{"compound": "OH-decorated Ge dangling bond with three Ge back-bonds near the GeO₂/Ge(001) interface", "system": "located in Ge, interface 2 at a distance of 1.4 Å", "method": "r2SCAN", "remark": "one site in one model; the passivant also bonds to other atoms; its depth differs with its charge; this method missed its lab check", "O-H bond length (charge state 0) [Å]": 0.987, "harmonic O-H stretch wavenumber (charge state 0) [cm-1]": 3288, "anharmonic O-H stretch wavenumber (charge state 0) [cm-1]": 2963, "harmonic O-D stretch wavenumber (charge state 0) [cm-1]": 2394, "anharmonic O-D stretch wavenumber (charge state 0) [cm-1]": 2224}
{"compound": "carbon on the oxygen site with added hydrogen near the interface of a-HfO₂ on a-InGaZn₄O₇", "system": "depth in a-InGaZn₄O₇ = 3.7 Å, relative to interface 1", "method": "r2SCAN", "remark": "one site in one model; the passivant doesn't stay bonded at the defect; this method missed its lab check", "O-H bond length (charge state +5) [Å]": 1.031, "harmonic O-H stretch wavenumber (charge state +5) [cm-1]": 2482, "harmonic O-D stretch wavenumber (charge state +5) [cm-1]": 1807, "anharmonic O-D stretch wavenumber (charge state +5) [cm-1]": 1436}